First-principles data

* polar orthorhombic (Pca21) Hf0.5Zr0.5O2 with Mg on 6.25% of the cation sites and compensating vacancies on 3.12% of the O sites, (111) film at +2% biaxial strain, one quasi-random Hf15Zr15Mg2O62 cell, uniform polarization reversal with oxygen crossing the cation planes, through Pbcm: r2SCAN+rVV10 (remark: not checked against measurements) ferroelectric switching energy barrier 177.2 meV per formula unit, energy of the switched state referenced to the as-built state, dopants staying on the same sites 25.8 meV per formula unit, Ps along c (ΔP/2) 72.3 μC cm⁻², projection of the spontaneous electric polarisation onto the film normal 41.1 μC cm⁻²
* gas-phase oxidative-addition pathway from Pt(CH3)2(CO) + H2O to PtH(CH3)2(OH)(CO): PBE0-D3(BJ)//ωB97X-D3(BJ) (remark: the same calculation in ωB97M-V missed its lab check on activation energies) enthalpy barrier at 298 K with respect to the free reactants on the singlet potential energy surface 105.1 kJ mol⁻¹
* amorphous oxide of In and Zn in the atomic ratio 1:5, O atom (neighbours Zn at 1.90 Å (which has 3 O), Zn at 1.94 Å (4 O), Zn at 1.98 Å (4 O), Zn at 2.03 Å (4 O); 3.02 Å from the defect) at an O vacancy (charge 0; the missing O was bonded to 1 In and 3 Zn; nearest metals In at 2.1 Å, Zn at 2.2 Å, Zn at 2.5 Å, Zn at 2.7 Å and Zn at 3.1 Å), broadening = 1 eV, energy calibrated to expt. ZnO peak: LAK with a full core hole on r2SCAN geometries (remark: such values missed their lab check; a learned potential made the glass; it may ionize in a larger cell) O K-edge XANES onset energy at σ = 0.25 Mb 531.88 eV, centre of gravity of the oxygen K-edge X-ray absorption spectrum over 528–548 eV 538.65 eV, photon energy of the 1st of 2 absorption maxima at the oxygen K edge 533.3 eV, energy of the 2nd of 2 peaks in the O K-edge XANES 537.6 eV
* monoclinic ZrO2 (P21/c), Si on Zr's site next to interstitial O, charge -1, spin 1/2, about C1 symmetry, nucleus: Zr with 8 O at 2.07 to 2.40 Å, 2.26 Å from the atom with the most spin: PBEsol on HSE06 geometries (remark: this charge is never the stable one; the isotropic part lacks core polarization) ⁹¹Zr dipolar hyperfine term T (A∥ = a_iso + 2T) 0.31 MHz
* osmium monosilicide (Pm-3m), free-standing 1.03 nm thick (100) film, 7 atomic planes, both outermost planes Si, [010] transport at 300 K: PBEsol on rescaled r2SCAN geometries (remark: not checked against measurements; functionals differ widely on its moments) ballistic electrical conductance per unit transverse length 12.5 G₀/nm, Sharvin conductance per unit cross section GSh/A 0.941 ×10¹⁵ S/m², specific ballistic conductance (G/A) divided by its bulk value 2.12, (σ/τ)/(σ/τ)_bulk at equal constant τ 0.830
* PtCl2(CO)2 adsorbed on Si-terminated PtSi(011) (axes b < a < c) precovered with 3.8 N(CH3)2 per nm², 1.58 nm² surface supercell: rev-vdW-DF2 (remark: this method missed its lab check on clean surfaces; an adsorbed state may be short-lived; it may split as it lands) E_ads (negative if bound) -0.88 eV
* hafnon (hafnium(IV) silicate), Si-site Sc, μi = μi(pure element) for every species: rev-vdW-DF2 with HSE06 band edges (remark: not converged with the cell's size; not checked against measurements) E_form (EF at midgap) 1.02 eV, ground-state defect charge for EF − EV = Eg/2 -1 e
* bare anatase TiO2(001), etch step CCl4(g) → CCl3 (near the surface, with no covalent bond to it) + Cl (on 1 Ti), with the surface's Ti-O and Ti-O parted, where the CCl3 is held as a cation (CCl4 breaking its C-Cl bond), 1.28 nm² cell: rev-vdW-DF2//r2SCAN+rVV10 (remark: not checked against measurements; the surface is metastable, as it has a lower form) binding energy of the reactant on the surface before reaction (negative if bound) -0.48 eV, reaction energy with the separated reactants as the zero of energy 0.04 eV
* IM2 in H2O-driven scission of the Si–O bond of the SiO2 model cluster SiF3–OSi(OH)3 in water, 6 further explicit waters, in pure water, associative path; at this point: adduct: ωB97M-V/SMD//B3LYP-D4 WBI(Si–O_leaving) 0.68, central Si atomic charge (IAO) 2.00 e, intrinsic atomic orbital (IAO) charge of the departing oxygen -1.03 e
* extra W atom in methyl-doped organosilicate glass (SiCOH) at one CH3 to three Si, in charge state +1, mean value across supercells: HSE06 on r2SCAN geometries (remark: not checked against measurements; the glass is a bond-switching model; charge or spin leaves the guest in some cells; an electronic state is unsure; a lower path may be missing; a saddle is unconfirmed) barrier to diffuse 10 Å from its lowest-energy site 3.01 eV
* second transition state in the aqueous cleavage of the Ga-O bond of Ga(OH)2(H2O)-OIn(OH)2(H2O) (a cluster model of an oxide of In, Ga, Zn or Sn, such as IGZO or ITO) by F⁻, 3 further explicit waters, etchant at 1 mol/L, a path on which the metal first binds the new group; at this point: Ga-O breaks: ωB97M-V/SMD//B3LYP-D4 WBI(Ga–O_leaving) 0.07
* amorphous InGaZnO4 quenched at 3 K/ps, O atom (bonded to 1 In, 1 Ga and 1 Zn; 2.50 Å from the defect) at an O vacancy (charge +2; the missing O was bonded to 1 In, 1 Ga and 1 Zn; nearest metals In at 2.1 Å, Ga at 2.4 Å, Zn at 2.7 Å, Ga at 3.6 Å and Ga at 3.7 Å): HSE06 on r2SCAN geometries (remark: such values missed their lab check; a learned potential made the glass; includes a lasting rearrangement of the glass) ¹⁷O QCC (C_Q) 5.36 MHz
* As-vacancy defect close to the HfO2-on-GaAs(001) interface (GaAs termination: Ga), interface 1 (HfO2 on the upper cation-terminated (001) face of GaAs), 7.6 Å into GaAs, bonded to 4 Ga: hybrid DFT (HSE06) (remark: one site in one model; one charge is only metastable; this method missed its lab check) defect transition level above the valence band of GaAs for charge +3 → +2, without lattice relaxation after the transition 0.42 eV, Franck-Condon shift in the final state of the +3 → +2 charge transition 0.43 eV, defect transition level above the valence band of GaAs for charge +2 → +3, without lattice relaxation after the transition -0.50 eV, Franck-Condon shift in the final state of the +2 → +3 charge transition 0.49 eV, configuration coordinate displacement ΔQ for the +3/+2 transition 5.1 amu^½ Å
* bilayer of α-In2Se3-type In2S3 (fourfold side down) on α-In2Se3-type In2S3 (fourfold side up) midway between AcBbA BcCaB and AcBbA CaAbC stacking, +2% in-plane biaxial strain, sites labeled bottom to top, uppercase for anions and lowercase for cations: r2SCAN+rVV10 (remark: not checked against measurements; a layer's own planes slip at some shifts, so it may keep its form only by symmetry) stacking energy relative to AcBbA BcCaB 23.84 meV per unit cell, interlayer distance between facing atomic planes 3.139 angstrom
* Ti2AlC (P63/mmc), P trapped at a vacancy of Ti, P next to 5 Ti and 7 Al, one Al atom moved from its own site to a site of Ti, including the vacancy's formation, P taken from P2 gas, removed Ti referred to the pure element: r2SCAN+rVV10 on rescaled r2SCAN geometries (remark: not checked against measurements) energy of solution ΔE_sol (ZPE not included) 0.09 eV, impurity solution energy after r2SCAN zero-point correction 0.09 eV
* A-lanthanum(III) oxide, La-site Ni, charge -2, spin 1/2, about C1 symmetry, nucleus: La with 7 O at 2.33 to 2.98 Å, 3.51 Å from the atom with the most spin, mean of 2 alike: DD-PBE0 on HSE06 geometries (remark: hardly checked against measurements for such a metal; the isotropic part lacks core polarization) isotropic part of the ¹³⁹La hyperfine tensor -6.23 MHz, lanthanum-139 axial hyperfine parameter b (with A∥ = a + 2b) 0.54 MHz